WC run on BiAgSe2 (space group R3m, no. 160) finished: formation energy = -0.02 eV per atom [experimental value: BiAgSe2 (P-3m1): formation enthalpy = -94.1 kJ/mol (298 K, EMF)]
hybrid DFT (HSE06) run on MoRePAs3 (space group Cm, no. 8) finished: formation energy = -0.23 eV per atom
PET-OMat-S (machine-learned potential) run on Al2CuPt (space group Cmme, no. 67) finished: formation energy = -0.63 eV per atom
DFT-PBEsol run on MoNaF6 (space group Fm-3m, no. 225) finished: formation energy = -2.64 eV per atom